First-principles data

formula, space group, method, misfit strain for the best simple symmetry-preserving match to Ni(111) [%]
SrMnFeAs2, #164, DFT-r2SCAN, 2.2